We ran r2SCAN on calcite-type AlBO3 (No. 167) and found that its epitaxial strain on silicon (111) at the optimal symmetry-conserving lattice match is 0.4 %, its minimum matching area on Si(111) within 2% lattice mismatch is 51 Å², its epitaxial strain on Si(111) (best simple symmetry-preserving lattice match) is 13.8 % and its strain ε at the optimal simple lattice match with Si(111) is 13.8 %.

When Ra3Lu4O9 (No. 166) is calculated with r2SCAN, the epitaxial strain on silicon (111) at the optimal symmetry-conserving lattice match is 10.0 %, the epitaxial strain on Si(111) (best simple symmetry-preserving lattice match) is 10.0 % and the strain ε at the optimal simple lattice match with Si(111) is 10.0 %.

When L21 Co2FeGa is calculated with r2SCAN, the epitaxial strain on silicon (111) at the optimal symmetry-conserving lattice match is 4.0 %, the minimum matching area on Si(111) within 2% lattice mismatch is 167 Å², the epitaxial strain on Si(111) (best simple symmetry-preserving lattice match) is 4.0 % and the strain ε at the optimal simple lattice match with Si(111) is 4.0 %.

We ran r2SCAN on SiN2 (Pa-3) and found that its epitaxial strain on silicon (111) at the optimal symmetry-conserving lattice match is 6.2 %, its minimum matching area on Si(111) within 2% lattice mismatch is 244 Å², its epitaxial strain on Si(111) (best simple symmetry-preserving lattice match) is 6.2 % and its strain ε at the optimal simple lattice match with Si(111) is 6.2 %.

When Mn6GeSi (No. 187) is calculated with r2SCAN, the epitaxial strain on silicon (111) at the optimal symmetry-conserving lattice match is 15.8 %, the minimum matching area on Si(111) within 2% lattice mismatch is 167 Å² and the strain ε at the optimal simple lattice match with Si(111) is 11.5 %.

When beta-AlAsO4 is calculated with r2SCAN, the epitaxial strain on silicon (111) at the optimal symmetry-conserving lattice match is 16.6 % and the minimum matching area on Si(111) within 2% lattice mismatch is 167 Å².